| Compound | Space group | System | Functional | Volume [Å³ per atom] |
|---|---|---|---|---|
| VTiZrN<sub>3</sub> | P3m1 | - | DFT (PBEsol) | 10 |
| AlCuAg<sub>2</sub>Sc<sub>4</sub> | R-3m | - | DFT (PBEsol) | 19 |
| Ni<sub>5</sub>MgBaP<sub>2</sub> | P4/mmm | -0.5% [110] uniaxial strain | PET-MAD-S 1.6 (machine-learned potential) | 16 |
| AlGaCo | P4<sub>2</sub>/mmc | +2% [001] uniaxial strain | DFT (PBEsol) | 15 |